formula; system; method; remark; initial-state In 1s core-level shift (CLS) from the mean In binding energy in the defect-free film [eV]; initial-state In 1s core-level binding energy shift relative to the same atom in the defect-free structure [eV]
amorphous In-Ga oxide (In:Ga = 1:2); "In atom (bonded to 5 O; 3.36 Å from the defect) at an O vacancy holding one H (charge -1; as H on metal; the missing O was bonded to 2 In and 2 Ga; nearest metals Ga at 1.9 Å, Ga at 2.4 Å, In at 2.5 Å, In at 2.6 Å and In at 2.7 Å)"; r²SCAN; "not checked against measurements; a learned potential made the glass; metals trap two of the electrons, and in HSE06 such forms are almost never as stable as charge +1; without the cell's charged background, about 0.2 eV higher per unit of positive charge; with the core hole its sign may differ"; 0.20; 0.07